Formula, Space group, System, Theory, Largest spin moment on one atom [μB]
Cd2EuSb2 (0001) surface, P-3m1, 14.9 Å thick film, hybrid DFT (HSE06), 6.984